CrNi2PtN [P4/mmm] / r2SCAN / volume per atom: 11.3 Å³ per atom
MgCeCo₂P₂ [#164] / PBEsol / lowest zone-center optical phonon frequency (negative if imaginary): 117.4 1/cm
ZrNi₂Si₂ [#139] / HSEsol / calculated E_gap: 0.00 eV
magnesium boron nitride (Mg₃BN₃) [#123], +1.6% (001) biaxial strain / r2SCAN / calculated smallest direct gap: 0.705 eV
Al₂AsP [#21] / PET-OMat-S (machine-learned potential) / formation energy from the elements: -0.55 eV atom⁻¹
HgZn₃Te₃S [#8] / HSE06 / formation energy from the elements: -0.54 eV atom⁻¹
RbAgAsCl₆ [#5], in the unit cell of KAgAsCl₆ / PBEsol / lowest zone-center optical phonon frequency (negative if imaginary): 16.24 1/cm
LiLu2TaO6 [P21/c], on the lattice of LiLa2TaO6 / AK13 / calculated E_gap: 4.71 eV